Simulation summary

| compound | space group | system | functional | calculated band gap [eV] | experiment |
|---|---|---|---|---|---|
| Ta5Rh | P4/mmm | +2% biaxial strain in the (001) plane, other dimensions held | HSE12 | 0.00 | - |
| InIr2Hf | Fm-3m | - | HSE06 | 0.00 | - |
| zinc-blende HgSe | F-43m | ε_biax = -3% in the (111) plane | WC | 0.00 | unstrained HgSe (F-43m): band gap 0.0 eV (zero-gap material) |
| Lu2S | P4/nmm | - | LDA (VWN) | 0.00 | - |
| AgKSe | P4/nmm | +1.8% [001]/[110] shear strain | DD-r2SCANH | 1.90 | - |
| Al2Cu2Pd2ZrHf | P-4m2 | - | HSE06 | 0.00 | - |
| Ag2CuSr3As3 | R32 | - | r2SCAN+rVV10 | 0.00 | - |
| InGa5B2Sb8 | R3m | -3% uniaxial strain along [11-20] | LDA | 0.00 | - |
| YCaKF6 | P-6 | - | HISS | 10.82 | - |
| MgP4 | P21/c | under an applied pressure of 5 GPa | M06-HF | 4.96 | - |
| Al2InSc3N6 | P3m1 | - | HISS | 2.17 | - |
| AlPt2TiLa | I-4m2 | - | PBEsol+SOC | 0.00 | - |
| AgCo2Hf | P4/mmm | same cell size and shape as HfCo2Cu | r2SCAN+rVV10 | 0.00 | - |
| Al2SrC2 | P-3m1 | ε_biax = -0.5% in the (0001) plane | M06 | 1.92 | - |
| Ti3Si4C7 | R3m | -2% biaxial strain in the (10-10) plane | HSE06 | 1.50 | - |
| hexagonal CrSi2 | - | under an applied pressure of 5 GPa | GW (G0W0 from r2SCAN) | 0.54 | CrSi2 (C40, P6222) at ambient pressure: band gap 0.35 eV (single crystal) |
| NbRb2CsSe3Te | Cm | +3% axial strain along [010] at fixed cross-section | r2SCAN | 2.12 | - |
| α-BaZrP2O8 | C2/m | - | r2SCAN | 4.97 | - |
| Al4P3Sb | Amm2 | -1.2% uniaxial strain along [100] | B3PW91 | 1.29 | - |
| cotunnite HfO2 | - | ε_biax = +1.2% in the (001) plane | HSE06 | 5.05 | unstrained HfO2 (phase not stated): band gap 5.68 eV |
| MgZr4Sc | Cmmm | - | r2SCAN | 0.00 | - |
| InAlN2 | P-4m2 | - | r2SCANh | 2.19 | Al0.5In0.5N (alloy, wurtzite, P63mc): optical gap 2.56 eV (film, sputtered on sapphire, degenerate n-type 10^20-10^21 cm-3, Burstein-Moss shifted) |
| Ba2AuCu | Amm2 | on the lattice of Ca2AuCu | HSE06 | 0.00 | - |
| SnPbSSe | P2/m | (010) in-plane biaxial strain of +1.6%, no out-of-plane cell relaxation | LDA | 0.00 | - |
| YLiSSe | R3m | - | HSE06 | 2.54 | - |
| Au3MgB | Amm2 | - | SCAN | 0.00 | - |
| Zn5MgSe6 | P3m1 | - | evGW@r2SCAN | 3.15 | - |
| PtSnS4 | P-3m1 | under an applied pressure of 1 GPa | PBE0 | 2.13 | - |
| Sr2AsPS6 | R3 | - | HSE06+D3(BJ) | 3.50 | - |
| FeReB2 | Amm2 | - | LDA | 0.00 | - |
| InSbS3 | C2/m | ε_biax = -0.5% in the (100) plane | DD-RSH-CAM | 1.79 | - |
| KBrCl2 | R-3m | on the lattice of RbBrCl2 | HSE06 | 3.67 | - |